First-principles data

Crystal & Symmetry & System & Functional & Remark & Result \\
\hline
ScCo & Pm-3m & - & r2SCAN & - & mean spins by Hirshfeld partitioning (Co) 1.06 μB \\
FeNbNi₂ & I4/mmm & - & r²SCAN with spin–orbit coupling & - & Nb orbital moment for magnetization along the c axis -0.001 Bohr magnetons; orbital moment μ_L of Nb for spins parallel to the a axis -0.002 Bohr magnetons; orbital moment μ_L of Fe for spins parallel to the a axis 0.047 Bohr magnetons \\
Br₆Ge₂Mn & C2/m & - & r²SCAN with spin–orbit coupling & - & magnetic anisotropy energy density 0.025 MJ/m³ \\
FeNNa & P2₁/c & - & r2SCAN & - & AFM ordering temperature (T_N) 314 K; highest magnon speed 50 km/s; spin-wave velocity along the slowest direction 9.2 km/s \\
CoFe₂Zr₃ & P4/mmm & - & r²SCAN with spin–orbit coupling & - & Fe orbital moment for magnetization along the c axis 0.038 Bohr magnetons; orbital moment μ_L of Fe for spins parallel to the a axis 0.040 Bohr magnetons \\
BCo₃ & Pnma & - & r2SCAN & - & lowest bulk plasmon energy 22.32 eV \\
Sc4NiBi2 & I4/mcm & - & r2SCAN & - & DOS at E_F with SOC 0.18 per eV per atom \\
NiAuSn2 & Pmmn & - & r2SCAN & - & electric field gradient (EFG) V_zz at gold nuclei 25.1 ×10²¹ V/m²; EFG asymmetry parameter η at the Au site 0.08 \\
Sc4InGeN2 & P-6m2 & - & r2SCAN & - & visible light transmission (VLT) through a 10 nm film 33 % \\
GaIrS₃ & P2₁/m & 193Ir Mössbauer spectrum & r²SCAN+rVV10 & - & quadrupole splitting ΔE_Q of Ir 1.95 mm/s; electric field gradient (EFG) V_zz at iridium nuclei 11.1 ×10²¹ V/m²; EFG asymmetry parameter η at the Ir site 0.95 \\
AsSbSe₂Te & R3m & Sn_As center & HSE06 & further charges may be stable & (+1/−1) charge transition level above the VBM 0.18 eV; (+1/−1) charge transition level below the CBM 0.30 eV \\
Nb on an InGaP₂(110) substrate & - & - & r²SCAN with HSE06 band edges & this method failed a lab check: a barrier's change between two contacts on one III–V crystal; this method failed a lab check: a barrier's change between two nitrides or other such compounds on Si or Ge & n-type barrier height 0.86 eV; p-type barrier height 0.88 eV \\
Mn₄Rh₅Zn & P4/mmm & - & r²SCAN with spin–orbit coupling & - & magnetic anisotropy energy density 0.073 MJ/m³; magnetocrystalline anisotropy (MCA) 0.016 meV per magnetic atom \\
Y4Fe2InGe4 & C2/m & - & r²SCAN with spin–orbit coupling & - & Fe orbital magnetic moment (spin quantization axis along [0.30 0 1]) 0.072 Bohr magnetons; Fe orbital magnetic moment (spin quantization axis along [−0.97 0 1]) 0.071 Bohr magnetons \\
Rb2HgTcCl6 & C2/m & - & r²SCAN+rVV10 & - & electric field gradient (EFG) V_zz at mercury nuclei 7.64 ×10²¹ V/m²; EFG asymmetry parameter η at the Hg site 0.81 \\
Mo₃O₁₂Sr₄Ti & P2/m & - & r²SCAN+U shifted to the HSE06 gap & - & linear absorption coefficient (direct transitions, 589 nm) 9.6 per μm \\